Simulation summary

formula, system, functional, remark, molecular adsorption energy (negative if bound) [eV]
amorphous Ta₂O₅ with 4.7 OH per 100 Å² of surface, "tetrakis(tert-butoxo)hafnium adsorbed, 1.27 nm² cell", rev-vdW-DF2//r2SCAN+rVV10, not checked against measurements; crowded by its periodic images; one patch of a glass that a learned potential made; the slab has a lower form, -2.02